DFT results

compound  space group  system  method  mean linear thermal expansion from 300 K to 800 K in dynamics under a potential corrected by DFT [10⁻⁶/K]
Cs3AgZnGaSb3  P-6, hexagonal  temperature: 800  PET-MAD corrected by r²SCAN+rVV10, by classical dynamics  20.3